Calculated properties

| Compound | Space group | Case | Functional | Remark | Result |
|---|---|---|---|---|---|
| Ca2HFCl2 | P-4m2 | - | RPA@r²SCAN | - | formation energy -2.60 eV atom⁻¹ |
| CoBi2O6 | P-31m, trigonal | - | PET-OMat-S (machine-learned potential) | without LO-TO splitting | highest Γ-point phonon frequency 526 cm⁻¹ |
| Ta3InC | Cmcm, orthorhombic | - | DFT (PBEsol) | without LO-TO splitting | highest Γ-point phonon frequency 723 cm⁻¹ |
| Cs2Na2PoTe | Imma | - | optB86b-vdW | doubtful: it includes the strain energy of another functional's geometry | formation energy -1.01 eV atom⁻¹ |
| Rb4H4TeSSe2 | Cm, monoclinic | on the lattice of Cs4H4TeSSe2 | DFT (PBEsol) | without LO-TO splitting | highest Γ-point phonon frequency 2525 cm⁻¹ |
| YWO4 | Cmmm, orthorhombic | - | BEEF-vdW | - | softest optical mode frequency at q = 0 (negative if unstable) -27.12 cm⁻¹ |
| V6RuPd | Pm-3, cubic | - | r2SCAN meta-GGA | - | electron-phonon coupling parameter 0.284; electron mean free path at 300 K 5.875 nm |
| NiAuIn4 | P4/mmm, tetragonal | - | DFT (PBEsol) | - | Hill-averaged shear modulus G_H 31.91 GPa; polycrystalline Young's modulus (Hill) 85.10 GPa; largest normal-mode wavenumber at the simulation cell's Brillouin-zone center 187.5 cm⁻¹; ν_VRH 0.333; aggregate compressional wave velocity V_P 3.692 km s⁻¹; polycrystalline transverse sound velocity 1.846 km s⁻¹ |
| CsSrGaCl6 | P312, trigonal | - | MACE-MPA-0+D3(BJ) (machine-learned potential) | without LO-TO splitting | highest Γ-point phonon frequency 270 cm⁻¹ |
| Al2In2GaN5 | R-3m, rhombohedral | - | r2SCAN meta-GGA | - | softest optical mode frequency at q = 0 (negative if unstable) 88.95 cm⁻¹; average ε_∞ 6.761; static refractive index n(0) averaged over directions 2.600; extraordinary minus ordinary refractive index 0.064 |
| KInC2O6 | R-3, rhombohedral | +0.8% biaxial strain in the (0001) plane | r2SCAN meta-GGA | without LO-TO splitting | highest Γ-point phonon frequency 1410 cm⁻¹ |
| AgPbBi | C2/m | - | DFT (PBEsol) | - | Hill-averaged shear modulus G_H 14.11 GPa; polycrystalline Young's modulus (Hill) 39.26 GPa; ν_VRH 0.391; aggregate compressional wave velocity V_P 2.743 km s⁻¹; polycrystalline transverse sound velocity 1.161 km s⁻¹; Θ_D (elastic) 129.2 K |
| YSc3S8 | P1 | - | HSE06 hybrid DFT | - | calculated E_gap 2.41 eV |
| TiNiIn | P-62m, hexagonal | - | DFT (PBEsol) | - | K_0 140 GPa |
| MgZn2N2 | P-3m1, trigonal | +2% biaxial strain in the (0001) plane | DFT-LDA | - | calculated minimum direct band gap 0.348 eV |
| BeCu2BrCl3 | Cm, monoclinic | -2.4% biaxial strain in the (010) plane | DFT (PBEsol) | - | energy relative to the unstrained structure 4.046 meV atom⁻¹; average in-plane stress (σ_xx + σ_yy)/2 (tensile > 0) -1.349 GPa |
| YRhNi2 | C2/m | - | r2SCAN meta-GGA | - | density of states N(E) averaged over approximately E_F ± 0.4 eV 0.755 states/eV per atom; spin polarisation near the Fermi level -45.26 %; largest normal-mode wavenumber at the simulation cell's Brillouin-zone center 234.4 cm⁻¹; largest atomic spin magnetic moment 0.538 Bohr magnetons |
| Zr2TiRh9 | P-3m1 | - | r²SCAN+SOC | - | calculated E_gap 0.00 eV |
| CaCu2SiAs | I4mm | - | HSE06 hybrid DFT | - | volume 17.0 Å³ per atom |
| NbVN2 | Pmc21, orthorhombic | - | DFT-LDA | doubtful: it includes the strain energy of another functional's geometry | formation energy -1.77 eV atom⁻¹ |
| LiYPtSn | F-43m | - | DFT (PBEsol) | - | static relative permittivity 25.3 |
| La2PtS | R-3m | on the lattice of La2PtSe | rev-vdW-DF2 | - | density of states N(E) averaged over approximately E_F ± 0.2 eV 0.754 states/eV per atom; average v_F 2.610 10⁵ m/s |
| NaAg3SnSe4 | P-43m | - | r2SCAN meta-GGA | - | mass per unit volume 4.801 g/cm³; average nearest-neighbour interatomic distance 2.669 Å; lattice parameter along the a axis 6.465 Å; average Sn-site bond length (4 nearest neighbors) 2.560 Å |
| Mg2SbAsO6 | Cmcm, orthorhombic | - | MACE-MPA-0 (machine-learned potential) | - | Hill-averaged shear modulus G_H 35.66 GPa; polycrystalline Young's modulus (Hill) 92.80 GPa; largest normal-mode wavenumber at the simulation cell's Brillouin-zone center 904.2 cm⁻¹; ν_VRH 0.301; aggregate compressional wave velocity V_P 5.470 km s⁻¹; polycrystalline transverse sound velocity 2.917 km s⁻¹ |
| Au2GeS3 | Cc, monoclinic | - | HSE06 hybrid DFT | - | calculated E_gap 1.71 eV |
| ZrSiO4 | I41/amd | +4.5% biaxial strain in the (110) plane | r2SCAN meta-GGA | - | strain perpendicular to the (110) plane -5.242 % |
| KCdSbBr5Cl | P1, triclinic | - | PET-OMAD-S (machine-learned potential) | - | K_0 12 GPa |
| oxygen | Cmme, orthorhombic | - | HSE06+D3 | - | volume 12.7 Å³ per atom |
| CdZn3S3Se | Pmm2, orthorhombic | - | SevenNet-l3i5+D3(BJ) (machine-learned potential) | - | softest optical mode frequency at q = 0 (negative if unstable) 51.05 cm⁻¹ |
| strontium pyrovanadate | C2/m, monoclinic | - | DFT (PBEsol) | - | polycrystalline transverse sound velocity 2.555 km s⁻¹; Θ_D (elastic) 337.2 K |
| TlIn4I2Br3 | Imm2 | - | r2SCAN meta-GGA | - | orientationally averaged effective hole mass (harmonic average) 0.319 mₑ; largest normal-mode wavenumber at the simulation cell's Brillouin-zone center 97.95 cm⁻¹; formation energy referenced to the Immm phases of TlIn4I5 and TlIn4Br5 7.748 meV atom⁻¹ |
| TaInSe2 | P-6m2 | - | r2SCAN meta-GGA | - | calculated E_gap 0.00 eV |